Computed values

cerussite (CO3Pb), O monovacancy, site 8d at 0.09 0.04 0.82 | DD-RSH-CAM (remark: further charges may be stable) | transition level above valence band (+2/0) 3.58 eV | transition level below conduction band (+2/0) 2.33 eV
NH4BePO4 in Pna21, (100) surface, ending in half a plane of H over half a plane of N2H4O2, half a plane of H and Be, from the bulk band edges | r2SCAN | ionization energy 6.0 eV